First-principles data

Formula; Space group; System; Functional; Remark; Result
Ga₃YN₄; P-43m; -; RPBE; doubtful: it includes the strain energy of another functional's geometry; energy of formation -0.4 eV/atom
Ba₃ZrSn₂O₉; P-3m1; -; MACE-MPA-0 (machine-learned potential); without LO-TO splitting; top optical phonon 711 cm-1
BeCd2S2Se; P3m1; -; PET-OMat-S (machine-learned potential); -; lowest optical phonon at the zone centre (negative if imaginary) 38.66 cm⁻¹
RuCo₃Si₄; R3; -2% biaxial strain in the (0001) plane; r2SCAN+rVV10; -; "density of states within about 0.2 eV of the Fermi level 0.328 states/eV per atom; spin polarisation near the Fermi level -55.04 %; largest spin moment on one atom 0.432 μB"
Hg₃ZnTe₄; P-4m2; +2.4% biaxial strain in the (001) plane; PET-OMAD-S (machine-learned potential); -; "energy relative to the unstrained cell 4.485 meV/atom; mean in-plane stress, positive in tension 0.852 GPa"
Ba₂OsAlO₆; Fm-3m; -; PBEsol; not the ground state; volume 12 Å³/atom
TaSbCl; P3m1; at 8 GPa; vdW-DF-cx; -; theoretical band gap 0.0 eV
Ge₉Si; I-4m2; +1.2% shear strain between [001] and [100]; GFN1-xTB (tight binding); -; lowest optical phonon at the zone centre (negative if imaginary) 50.07 cm⁻¹
PtPdGeSi; Cc; -; PET-OMAD-S (machine-learned potential); -; energy of formation -0.6 eV/atom
SbTaSe₄; Cmmm; -; PBEsol+D3(BJ)-ATM+SOC; -; density of states within about 0.2 eV of the Fermi level 0.269 states/eV per atom
Hf₃TiO₈; P-43m; -; GW (G0W0 from PBE); -; theoretical smallest direct gap 5.540 eV
CsW₂O₆; Fd-3m; +2% biaxial strain in the (001) plane; PBE; doubtful: the average over energy may be far from the value at the Fermi level itself, and can even change the other way; density of states within about 0.4 eV of the Fermi level 0.505 states/eV per atom